Ti5Zr2C3N4 (R3m) (-1.2% isotropic strain within the (0001) plane) was studied in AM05, where its mean density of states in a window of roughly ±0.4 eV centred on EF equals 0.311 states/eV per atom.

Within r2SCAN+rVV10, PdAlF6 (palladium aluminum fluoride) (C2/m) is found to have an average nearest-neighbor distance at the 6-coordinate Al site of 1.818 angstrom.